DFT results

We ran PBEsol on the (001) surface of BaCdO2 (No. 62) (11.9 Å thick) and found that its E_vac − E_VBM is 5.36 eV. We ran HSE06 on the neutral Va(Al) defect in LaScAl2 (No. 225) (64-atom supercell, elemental reference states) (remark: doubtful: it includes the strain energy of another functional's geometry) and found that its formation enthalpy is 1.11 eV. When the neutral Va(Ta) defect (site 3 of 3) in Ta3Mo2Cr3N4 (No. 99) (48-atom supercell, elemental reference states) is calculated with r²SCAN+rVV10 (remark: doubtful), the formation enthalpy is 3.67 eV. When the neutral Pt(Mn) defect in MnPt2Cu5 (No. 55) (32-atom supercell, elemental reference states) is calculated with HSE06 (remark: doubtful: it includes the strain energy of another functional's geometry), the formation enthalpy is 0.83 eV. When the (010) surface of Al2BAs3 (No. 44) (5.7 Å thick) is calculated with LAK (remark: doubtful: it includes the strain energy of another functional's geometry), the surface energy σ is 1.15 J/m2. We ran PBEsol on BaCa3Se4 (No. 123) and found that its effective mass of electrons is 0.39 m₀. We ran GAM on Ge3Si2C (No. 156) (remark: doubtful: it includes the strain energy of another functional's geometry) and found that its formation energy from the elements is 0.54 eV atom⁻¹. We ran OFR2 on Sc3Zn4Al2 (C2/m) and found that its electronic DOS in a window of about ±0.2 eV centered on the Fermi energy is 0.649 states/eV per atom. We ran r2SCAN on AlB2-type MnB2 (P6/mmm) and found that its electronic DOS in a window of about ±0.4 eV centered on the Fermi energy is 0.147 states/eV per atom and its max. atomic spin moment ms is 2.998 μ_B. Experimentally, it has an ordered moment of 2.6 μB (for Mn, 77 K). When the (100) surface of BaMnFeAs2 (No. 119) (3.9 Å thick) is calculated with HSE06 (remark: doubtful), the E_vac − EF is 4.07 eV. When the (100) surface of SrCuNiP2 (I-4m2) (10.0 Å film) is calculated with LDA, the E_vac − EF is 3.70 eV. We ran HSE06 on a neutral Ir-on-Al antisite (4-fold site) in IrAl6Si2 (P31m) (27-atom cell) and found that its electronic DOS in a window of about ±0.4 eV centered on the Fermi energy is 0.253 states/eV per atom. When MgRhIn2 (No. 63) is calculated with PBEsol (remark: without LO-TO splitting), the highest Γ-point phonon frequency is 218 1/cm. We ran r²SCAN+rVV10 on the (110) surface of CrNi5Zn4 (P4/mmm) (7.3 Å film) and found that its calculated E_gap is 0.00 eV. We ran PBEsol on Mn3FePt2Ni6 (No. 25) and found that its unit cell dimension a is 3.570 angstrom, its cell parameter along the b axis is 5.125 angstrom and its unit-cell edge length c is 7.753 angstrom. We ran r²SCAN+rVV10 on CaMgGe (No. 129) and found that its calculated largest spacing between adjacent energy levels near the Fermi level is 0.335 eV and its calculated E_gap (HOMO-LUMO) is 0.335 eV.